A complex of Be at the Ga position and Mg at the Ga position in Ga1 N1 (net spin 1 μB at charge -1 and 0 μB at charge -2) was studied in r2SCAN (remark: the pair isn't bound at some charges; such values missed their lab check), where its effective phonon frequency ħΩ for charge state -1 in the -1/-2 configuration coordinate diagram equals 31 meV, its lattice relaxation energy in charge state -2, starting from the relaxed structure of charge state -1 equals 0.29 eV, its Huang–Rhys factor S for relaxation in charge state -2 from the geometry of charge state -1 equals 4.6, its effective phonon frequency ħΩ for charge state -2 in the -1/-2 configuration coordinate diagram equals 48 meV and its spectral width of the emission at T = 0 K (e⁻ capture, initial q = -1) equals 0.36 eV. Interstitial H next to interstitial O in β-Ga2O3 (C2/m) (net spin 1 μB at charge 0 and 0 μB at charge -1, in a metastable form at charge 0) was studied in r2SCAN (remark: one charge is never the lowest (negative U); such values missed their lab check), where its effective phonon frequency ħΩ for charge state 0 in the 0/-1 configuration coordinate diagram equals 22 meV, its lattice relaxation energy in charge state -1, starting from the relaxed structure of charge state 0 equals 2.11 eV, its Huang–Rhys factor S for relaxation in charge state -1 from the geometry of charge state 0 equals 58 and its effective phonon frequency ħΩ for charge state -1 in the 0/-1 configuration coordinate diagram equals 33 meV. Within HISS, interstitial H next to interstitial O in monoclinic HfO2 (P21/c) (net spin 1 μB at charge +2 and 0 μB at charge +1, in a metastable form at charge +1) (remark: the pair isn't bound at some charges; one vibration describes it poorly; one charge is only metastable; such values missed their lab check) is found to have an effective phonon frequency ħΩ for charge state +2 in the +2/+1 configuration coordinate diagram of 25 meV, a Huang–Rhys factor S for relaxation in charge state +1 from the geometry of charge state +2 of 54, an effective phonon frequency ħΩ for charge state +1 in the +2/+1 configuration coordinate diagram of 30 meV and a spectral width of the emission at T = 0 K (e⁻ capture, initial q = +2) of 0.41 eV.